Calculated properties

According to HSE06, NaO$_{3}$Re (P4/mbm, no. 127) (remark: the magnetic order is undecided) has a largest atomic moment of 0.50 μB and a magnetisation of 0.03 T.
According to r2SCAN+rVV10, As$_{3}$CrFe$_{3}$ (P2$_{1}$/m, no. 11) (remark: the magnetic order is undecided) has a largest atomic moment of 2.96 μB, a magnetisation of 0.00 T, a size of the spin polarisation at Fermi level of 0.00 % and a lead of parallel spins over the best other order of -18 meV per magnetic atom.
According to r²SCAN, Ti5Co8Ir2In5 (I4/m) has a largest atomic moment of 1.42 μB, a magnetisation of 0.00 T and a size of the spin polarisation at Fermi level of 0.00 %.
At the r²SCAN level, As$_{2}$O$_{4}$V (P4$_{2}$/mbc, no. 135) shows a largest atomic moment of 2.04 μB, a magnetisation of 0.00 T and a lead of parallel spins over the best other order of -244 meV per magnetic atom.
According to r2SCAN+rVV10, Se$_{6}$TaV$_{2}$Zr (P2$_{1}$, no. 4) (remark: the magnetic order is undecided) has a largest atomic moment of 2.08 μB, a magnetisation of 0.17 T, a size of the spin polarisation at Fermi level of 26 % and a lead of parallel spins over the best other order of -2 meV per magnetic atom.
According to r²SCAN, Nb5TcO15 (Cc) has a largest atomic moment of 1.08 μB, a magnetisation of 0.00 T and a lead of parallel spins over the best other order of -81 meV per magnetic atom.
At the r²SCAN level, Cr$_{4}$LuSi$_{2}$ (Pnnm, no. 58) shows a largest atomic moment of 2.40 μB, a magnetisation of 0.00 T, a size of the spin polarisation at Fermi level of 0.00 % and a lead of parallel spins over the best other order of -424.2 meV per magnetic atom.
At the r2SCAN+rVV10 level, RbTiTe2 (R-3m) (remark: the magnetic order is undecided) shows a largest atomic moment of 0.95 μB, a magnetisation of 0.09 T, a size of the spin polarisation at Fermi level of 100 % and a lead of parallel spins over the best other order of 0.0 meV per magnetic atom.
According to r²SCAN, VZn (Cmmm, no. 65) has a largest atomic moment of 0.69 μB, a magnetisation of 0.00 T, a size of the spin polarisation at Fermi level of 0.00 % and a lead of parallel spins over the best other order of -11.6 meV per magnetic atom.
According to r²SCAN, N$_{3}$PtV$_{4}$ (P6$_{3}$/mmc, no. 194) has a largest atomic moment of 0.97 μB, a magnetisation of 0.00 T, a size of the spin polarisation at Fermi level of 0.00 % and a lead of parallel spins over the best other order of -46 meV per magnetic atom.
At the r2SCAN+U level, O$_{6}$TiV$_{2}$ (P4$_{2}$/mnm, no. 136) shows a largest atomic moment of 0.83 μB, a magnetisation of 0.26 T and a lead of parallel spins over the best other order of 5.1 meV per magnetic atom.
At the r2SCAN+rVV10 level, AgCuO$_{4}$Sb (P2/c, no. 13) shows a largest atomic moment of 0.67 μB, a magnetisation of 0.00 T and a lead of parallel spins over the best other order of -21.5 meV per magnetic atom.